Calculated properties

r2SCAN predicts that a neutral Mn vacancy defect in MnK₆O₄ [P6₃mc] (44-atom cell) has a total spin moment ms of the cell of 13 μB and a largest local spin magnetic moment μ_spin of 3.729 μB.